Ga diffusion along the Σ11 (113)[11̄0] symmetric tilt grain boundary in fcc Ir by r2SCAN (remark: this method missed its lab check) => Em of the substitutional Ga–Ir vacancy pair along [11̄0] 1.46 eV, Em of the substitutional Ga–Ir vacancy pair along [332̄] 2.54 eV